When an O atom (neighbours Ga at 1.85 Å (which has 4 O), Zn at 1.91 Å (3 O), Ga at 1.92 Å (3 O); 3.1 Å from the defect) at an O vacancy (charge +1; the missing O was bonded to 1 Ga and 2 Zn; nearest metals Ga at 1.8 Å, Zn at 2.6 Å, Zn at 2.8 Å, In at 3.0 Å and Ga at 3.7 Å) in InGaZnO4 (amorphous, low density, 4.75 g/cm³) is calculated with HSE06 on r²SCAN geometries (remark: not checked against measurements; a learned potential made the glass; this form is never the stable one in HSE06), the ¹⁷O isotropic hyperfine coupling constant is -100 MHz, the principal ¹⁷O hyperfine coupling constant of smallest magnitude is -86.0 MHz, the intermediate-magnitude principal component of the oxygen-17 hyperfine interaction is -87.0 MHz and the ¹⁷O hyperfine coupling Azz (largest-magnitude principal value) is -127 MHz.

We ran HSE06-D3(BJ)//r²SCAN+rVV10 on an inhibitor layer of butanethiol (bound by BuSH + OH* → C4H9S* + H2O) on amorphous SiO2 surface bearing 4.1 OH groups per nm² (slab cell with a surface area of 1.45 nm²) (remark: r2SCAN+rVV10 missed its lab check on layers' densities and losses; one patch of a glass that a learned potential made; the full layer is unfavourable at 200 °C and 100 Pa; the slab has a lower form; this layer may not form) and found that its reaction energy per added molecule from 2.8 to 3.4 per nm² is 0.53 eV and its reaction energy per added molecule from 3.4 to 4.1 per nm² is 1.00 eV.